Simulation summary

Formula & Symmetry & Case & Method & Remark & Result \\
\hline
Hf$_{4}$TiSe$_{10}$ & C2/m & nanosheet, 2 ML & PBE+D3(BJ) & - & ionization energy 5.31 eV \\
Ga$_{6}$P$_{3}$Sb$_{2}$As & C2 & - & HSE06@PBE & - & calculated lowest direct bandgap 1.055 eV \\
Ga$_{3}$N$_{2}$As & P3m1 & $\mathrm{Si_{N}}$ center (site 1 of 2), 1 of 8 replaced & PBEsol & - & D(E) averaged from about 0.4 eV below to about 0.4 eV above E$_{F}$ 0.106 states/eV per atom \\
TiS$_{2}$ & P$\bar{3}$m1 & - & LDA (VWN) & - & mean Fermi velocity ⟨v$_{F}$⟩ 3.568 10⁵ m/s \\
HfSiC$_{2}$ & R3m & - & PET-OMAD-S (machine-learned potential) & doubtful: the cell is unstable against strain in DFT & VRH shear modulus G 54.04 GPa; Hill-averaged Young's modulus 146.2 GPa; elastic constant C$_{11}$ 285.0 GPa; elastic constant C$_{12}$ 94.32 GPa; elastic constant C$_{13}$ 100.5 GPa; elastic constant C$_{33}$ 334.7 GPa \\
MoSSe & Cm & nanosheet, 1 ML & PBE+D3(BJ) & - & ΔE$_{f}$ -0.75 eV atom⁻¹ \\
ZnCd$_{3}$Se$_{4}$ & P$\bar{4}$3m & $\mathrm{H_{i}}^{0}$ center, 32-site supercell & revPBE & - & calculated maximum bandgap in the neighbourhood of the Fermi energy 0.794 eV; calculated energy gap between occupied and unoccupied states 0.000 eV \\
PdIr(10$\bar{1}$1) slab & R$\bar{3}$m & slab thickness = 4.7 Å & PBE & - & calculated electronic band gap 0.00 eV \\
WMoSeTe$_{3}$ & P$\bar{3}$m1 & $\mathrm{S_{Te}}$ center (site 2 of 3), 1 of 18 replaced & rev-vdW-DF2 & - & ΔE$_{sub}$ -1.30 eV \\
HfNbO4 & I41/amd & - & PBEsol & - & cell volume per atom 10.4 Å³/atom \\
Al$_{2}$PAs & Pm & - & PBEsol & - & average electron effective mass 0.31 m₀ \\
GaAl$_{2}$N$_{3}$ & Cm & $\mathrm{V_{N}}^{0}$ center (site 1 of 6), 36-site supercell & r2SCAN & - & total spin magnetic moment of the cell 0.999 μB; largest local spin magnetic moment μ$_{spin}$ 0.157 μB \\